When the (001) surface of Sr2CuGe2 in C2/m (9.9 Å film) is calculated with HSE (remark: doubtful: it includes the strain energy of another functional's geometry), the γ_surf is 0.86 J/m2.
When TaMo₂N₃(101̄0) surface in P3̄1m (film thickness 12.9 Å) is calculated with r²SCAN, the γ_surf is 2.66 J/m2.
When YZr₄N₄(001) surface in I4/m (film thickness 4.5 Å) is calculated with WC (remark: doubtful: it includes the strain energy of another functional's geometry), the γ_surf is 1.72 J/m2.
We ran r²SCAN on RbHgF₂Br(010) surface in P2₁/m (film thickness 4.8 Å) and found that its γ_surf is 0.16 J/m2.
When CoAuIn₃(112̄0) surface in P3m1 (film thickness 6.7 Å) is calculated with BEEF-vdW (remark: doubtful: it includes the strain energy of another functional's geometry), the γ_surf is 0.67 J/m2.
We ran HSE on HfNiSi(101̄1) surface in R3̄m (film thickness 3.5 Å) (remark: doubtful: it includes the strain energy of another functional's geometry) and found that its γ_surf is 1.93 J/m2.
When PdPtAs₄(001) surface in P2₁/c (film thickness 6.0 Å) is calculated with optB88-vdW (remark: doubtful: it includes the strain energy of another functional's geometry), the γ_surf is 1.03 J/m2.
When Ac₂Cu₂O₅(001) surface in C2/m (film thickness 9.8 Å) is calculated with GGA-PBEsol, the γ_surf is 1.35 J/m2.
We ran PET-MAD-S 1.6 (machine-learned potential) on MgZrPdAg(110) surface in F4̄3m (film thickness 18.6 Å) and found that its γ_surf is 1.29 J/m2.
We ran PET-MAD-S 1.6 (machine-learned potential) on LaPdAuIn(112̄0) surface in R3m (film thickness 9.4 Å) and found that its γ_surf is 1.03 J/m2.
We ran WC on Ca₃Zn₂Ge₄(110) surface in C2/m (film thickness 11.7 Å) (remark: doubtful: it includes the strain energy of another functional's geometry) and found that its γ_surf is 0.93 J/m2.
We ran LDA on Ru₄Ni₃(001) surface in C2/m (film thickness 15.2 Å) (remark: doubtful: it includes the strain energy of another functional's geometry) and found that its γ_surf is 3.29 J/m2.